Formula	Theory	Remark	Product ρλ of resistivity and mean free path (constant mean free path, along a) [×10⁻¹⁶ Ω m²]	Product ρλ of resistivity and mean free path (constant mean free path, along c) [×10⁻¹⁶ Ω m²]	Product ρλ of resistivity and mean free path (constant mean free path, averaged over directions) [×10⁻¹⁶ Ω m²]
α-Mg	LAK	not checked against measurements	11.7	9.99	11.1